lithium zirconium nitride (Li2ZrN2) (#164), evaluated at temperature T = 300 K; r2SCAN; lattice thermal conductivity within one 100 nm grain (a) 11 W/(m K); lattice thermal conductivity within one 100 nm grain (b) 11 W/(m K); lattice thermal conductivity within one 100 nm grain (c) 5.0 W/(m K)
B1 Na2 O3 Rb1 (#59), evaluated at temperature T = 300 K; r2SCAN; lattice thermal conductivity within one 100 nm grain (a) 2.5 W/(m K); lattice thermal conductivity within one 100 nm grain (b) 2.0 W/(m K); lattice thermal conductivity within one 100 nm grain (c) 2.0 W/(m K)
Ba2CoSi2O7 (C2/c), at 600 K; r2SCAN+U; lattice thermal conductivity within one 100 nm grain (a) 1.7 W/(m K); lattice thermal conductivity within one 100 nm grain (b) 1.1 W/(m K); lattice thermal conductivity within one 100 nm grain (c) 1.7 W/(m K)
Bi1 O8 Pt3 (#186), evaluated at temperature T = 300 K; r2SCAN (remark: metallic, and in good metals electrons carry most of the heat; the lattice part leaves out scattering by electrons, so may be too high); lattice thermal conductivity within one 100 nm grain (a) 10 W/(m K); lattice thermal conductivity within one 100 nm grain (b) 10 W/(m K); lattice thermal conductivity within one 100 nm grain (c) 2.4 W/(m K)